{"compound": "tetragonal Zr2Si (zirconium silicide)", "space_group": "I4/mcm", "system": "vacancies created by randomly removing Zr atoms, defect concentration 9% on the Zr sublattice, 6.2 per 100 sites overall, FM starting configuration", "method": "DFT (PBEsol)", "remark": "from only one cell; not fully relaxed; relaxed without spin", "magnetic moment magnitude averaged over atoms [μ_B]": 0.00, "maximum absolute atomic magnetic moment [μ_B]": 0.00}
{"compound": "cubic Ru-Al compound RuAl", "space_group": "Pm-3m", "system": "atomic site-swapping disorder, LRO parameter η = 0.91 (η = 1 perfectly ordered, η = 0 random), spins initialized parallel", "method": "DFT (PBEsol)", "magnetic moment magnitude averaged over atoms [μ_B]": 0.03, "maximum absolute atomic magnetic moment [μ_B]": 1.30}